{"compound": "As2OSeS", "space_group": "C2/m", "method": "SevenNet-0+D3(BJ) (machine-learned potential)", "remark": "doubtful: the cell and its end members may not have kept one structure", "excess enthalpy over a mechanical mixture of C2/m As2OS2 and C2/m As2OSe2 [meV/atom]": 8.107}
{"compound": "As4O2Se3S", "space_group": "No. 8", "method": "DFT (LDA)", "remark": "doubtful: it includes the strain energy of another functional's geometry", "excess enthalpy over a mechanical mixture of C2/m As2OS2 and C2/m As2OSe2 [meV/atom]": -1.082}